Crystal	Space group	Method	Volume [Å³ per atom]
Hf4InGaC2	P-6m2, #187	r2SCAN-L	16.9
Mg4AsPN6	Cm, #8	DFT-LDA	11.2